Calculated properties

r²SCAN molecular dynamics predicts that one impact of a neutral 35 eV Ar atom on adsorbate-free monoclinic HfO2(-111) (incident along the normal, on a line that passes 0.80 Å from O 1.2 Å below the top and 1.59 Å from Hf 1.2 Å below the top, slab at 0 K, depths below the host's highest atom, negative above it) (remark: one trajectory, not a mean) has a nearest-neighbor distance of the projectile at t = 1 fs of 3.72 Å, a nearest-neighbor distance of the projectile at t = 6 fs of 3.23 Å, a nearest-neighbor distance of the projectile at t = 11 fs of 2.81 Å, a nearest-neighbor distance of the projectile at t = 16 fs of 2.29 Å, a nearest-neighbor distance of the projectile at t = 21.3 fs of 1.77 Å and a nearest-neighbor distance of the projectile at t = 29.2 fs of 1.74 Å.
r²SCAN molecular dynamics predicts that one impact of a neutral 25 eV F atom on bare W(110) (incident along the normal, on a line that passes 0.87 Å from W at the top and 0.84 Å from W 2.1 Å below the top, slab at 0 K, depths below the host's highest atom, negative above it) (remark: one trajectory, not a mean) has a nearest-neighbor distance of the projectile at t = 0.5 fs of 3.13 Å, a nearest-neighbor distance of the projectile at t = 4.3 fs of 2.53 Å, a nearest-neighbor distance of the projectile at t = 8 fs of 1.95 Å, a nearest-neighbor distance of the projectile at t = 11.8 fs of 1.42 Å, a nearest-neighbor distance of the projectile at t = 13.8 fs of 1.30 Å and a nearest-neighbor distance of the projectile at t = 17 fs of 1.51 Å.
r²SCAN molecular dynamics predicts that one impact of a neutral 5 eV H atom on amorphous SiO2 with a free OH surface concentration of 1.4 × 10¹⁴ cm⁻² (incident along the normal, aimed at a point 0.1 Å from the highest Si atom, on a line that passes 1.28 Å from O at the top and 1.96 Å from H 0.1 Å above the top, slab at 0 K, depths below the host's highest atom, negative above it) (remark: one trajectory, not a mean; a learned potential made the glass) has a nearest-neighbor distance of the projectile at t = 0.3 fs of 2.82 Å, a nearest-neighbor distance of the projectile at t = 2.3 fs of 2.28 Å, a nearest-neighbor distance of the projectile at t = 4.4 fs of 1.80 Å, a nearest-neighbor distance of the projectile at t = 6.6 fs of 1.46 Å, a nearest-neighbor distance of the projectile at t = 9.4 fs of 1.13 Å and a nearest-neighbor distance of the projectile at t = 10.3 fs of 1.21 Å.
r²SCAN molecular dynamics gives one impact of a neutral 6.8 eV Xe atom on adsorbate-free Pt(111) (incident at 30° from the normal, on a line that passes 0.61 Å from Pt at the top and 0.42 Å from Pt 2.3 Å below the top, slab at 0 K, depths below the host's highest atom, negative above it) (remark: one trajectory, not a mean) a nearest-neighbor distance of the projectile at t = 1.3 fs of 4.45 Å, a nearest-neighbor distance of the projectile at t = 24 fs of 3.85 Å, a nearest-neighbor distance of the projectile at t = 44.4 fs of 3.35 Å, a nearest-neighbor distance of the projectile at t = 65 fs of 2.91 Å, a nearest-neighbor distance of the projectile at t = 86.6 fs of 2.60 Å and a nearest-neighbor distance of the projectile at t = 113.2 fs of 2.14 Å.
r²SCAN molecular dynamics predicts that one impact of a neutral 25 eV Ar atom on H-passivated 2×1 Si(100) surface with each dimer atom capped by a single H (incident along the normal, on a line that passes 0.35 Å from H 1.4 Å above the top and 0.28 Å from Si at the top, slab at 0 K, depths below the host's highest atom, negative above it) (remark: one trajectory, not a mean) has a nearest-neighbor distance of the projectile at t = 1.2 fs of 2.94 Å, a nearest-neighbor distance of the projectile at t = 7.1 fs of 2.32 Å, a nearest-neighbor distance of the projectile at t = 13.1 fs of 1.79 Å, a nearest-neighbor distance of the projectile at t = 19.6 fs of 1.74 Å, a nearest-neighbor distance of the projectile at t = 26 fs of 1.90 Å and a nearest-neighbor distance of the projectile at t = 33.2 fs of 1.61 Å.
r²SCAN molecular dynamics predicts that one impact of a neutral 25 eV Ar atom on initially bare Cu(111), after adding 9.1 Cl per nm² (incident along the normal, aimed at a point 0.1 Å from the middle of the widest gap between the top atoms, on a line that passes 0.09 Å from Cu 0.5 Å below the top and 1.39 Å from Cu 2.5 Å below the top, slab at 0 K, depths below the host's highest atom, negative above it) (remark: one trajectory, not a mean) has a nearest-neighbor distance of the projectile at t = 1.2 fs of 3.73 Å, a nearest-neighbor distance of the projectile at t = 7.1 fs of 3.34 Å, a nearest-neighbor distance of the projectile at t = 13 fs of 2.69 Å, a nearest-neighbor distance of the projectile at t = 19 fs of 2.04 Å, a nearest-neighbor distance of the projectile at t = 25.5 fs of 1.45 Å and a nearest-neighbor distance of the projectile at t = 28.3 fs of 1.38 Å.
r²SCAN molecular dynamics predicts that one impact of a neutral 5 eV Ar atom on graphite cut parallel to the (0001) plane (incident at 45° from the normal, on a line that passes 1.90 Å from C at the top and 0.92 Å from C at the top, slab at 0 K, depths below the host's highest atom, negative above it) (remark: one trajectory, not a mean) has a nearest-neighbor distance of the projectile at t = 1.3 fs of 3.49 Å, a nearest-neighbor distance of the projectile at t = 15.6 fs of 2.93 Å, a nearest-neighbor distance of the projectile at t = 28.6 fs of 2.55 Å, a nearest-neighbor distance of the projectile at t = 44.2 fs of 2.35 Å, a nearest-neighbor distance of the projectile at t = 46.8 fs of 2.34 Å and a nearest-neighbor distance of the projectile at t = 62.4 fs of 2.53 Å.